formula, symmetry, system, theory, remark, enthalpy relative to the P4/mmm structure [meV/atom]
Cu1 O2 Tl1, P63/mmc, P = 12 GPa, PW91, doubtful: it includes the strain energy of another functional's geometry, 73.66
O6 Pb2 Ti1 Zr1, P4mm, P = 2.5 GPa, r2SCAN meta-GGA, -, -31.87